Calculated properties

Ti in place of one Cu atom 1.8 Å below the Cu(100) surface by rev-vdW-DF2 (remark: this method missed its lab check on pure metals) → formation energy of substitutional Ti on the Cu site (referenced to the elemental solids) -0.02 eV, E_segr from a like site at 5.4 Å depth to this site (negative if exothermic) -0.09 eV
rutile titania, vanadium-on-Ti substitution by HSE06 (remark: a charge may not be stable; this method missed its lab check) → highest thermodynamically stable charge state 1 e, lowest stable charge state q -3 e
gas-phase reaction BH2F → BHF + H by a collision-limit estimate on ωB97M(2)//PBE0-D3(BJ) with Lindemann falloff (remark: not checked against measurements) → log₁₀ k_ub (s⁻¹), upper bound at T = 300 °C and p(N₂) = 100 Pa -28.0
dissociation of adsorbed MoOI₄ into MoI₄* and O* on Si-terminated t-MoSi₂(112) (tetragonal) by rev-vdW-DF2 (remark: this method missed its lab check; the surface itself rearranges; an earlier saddle may be higher) → E_TS − E_IS, with the adsorbed reactant as initial state 0.27 eV
the reaction acac* + H2O* → Hacac* + OH* on Ir(211), Hacac: acetylacetone (enol), acac: acetylacetonate by harmonic transition-state theory on rev-vdW-DF2 (remark: this method missed its lab check on barriers) → lg(k_f/s⁻¹) at 200 °C, site-normalised, unit coverages 9.7, lg(k_f/s⁻¹) at 300 °C, site-normalised, unit coverages 10.0, lg(k_f/s⁻¹) at 400 °C, site-normalised, unit coverages 10.3, log10 of the backward rate constant in site⁻¹ s⁻¹ at 300 °C and unit coverages 10.7
intermediate minimum on the potential energy surface for the gas-phase ligand exchange TaF₅ + AlH₃ → TaHF₄ + AlH₂F, spin multiplicity 1, containing both the breaking and the forming bonds by PW6B95-D3(BJ)//ωB97X-D3(BJ) (remark: not checked against measurements) → enthalpy at 298 K with respect to the infinitely separated reactants -129.7 kJ mol⁻¹
Si(100)-(2×1) slab fully I-capped at the dimers, one I per dimer atom, etch step (*Si)2(*SiI)SiI + HI(g) → (*Si)2SiI2 + *SiHI (HI breaking the Si-Si dimer bond), simulation cell with a 1.18 nm² cross-section parallel to the surface by rev-vdW-DF2//r2SCAN+rVV10 (remark: not checked against measurements; includes the strain of a crowded layer) → ΔE_ads before reaction (negative if bound) -0.21 eV, energy change from the separated reactants to the product 1.39 eV
gaseous SiF4(NH3), name: amminetetrafluorosilicon by binary-encounter-Bethe (BEB) theory on Hartree-Fock orbitals with an ωB97M-V threshold (remark: not checked against measurements; its ionization threshold is unsure) → electron collisional ionisation rate coefficient in a Maxwellian plasma with kT_e = 2 eV 1.8e-17 m³/s, electron collisional ionisation rate coefficient in a Maxwellian plasma with kT_e = 3 eV 2.9e-16 m³/s, electron collisional ionisation rate coefficient in a Maxwellian plasma with kT_e = 5 eV 3.6e-15 m³/s, electron collisional ionisation rate coefficient in a Maxwellian plasma with kT_e = 10 eV 3.2e-14 m³/s